DFT results

1. Cl₆CuIrRb [C2, No. 5]: r2SCAN+rVV10 average Bader charge of Rb 0.89 e, average Bader charge of Cu 1.00 e, average Bader charge of Ir 1.10 e, average Bader charge of Cl -0.50 e
2. BiLa₄Sb₂ [I4̄2d, No. 122]: r2SCAN+rVV10 average Bader charge of La 1.30 e, average Bader charge of Bi -1.66 e, average Bader charge of Sb -1.78 e